DFT results

[r2SCAN meta-GGA] CdZn4Se4Te (space group Cm): volume = 25.0 Å^3/atom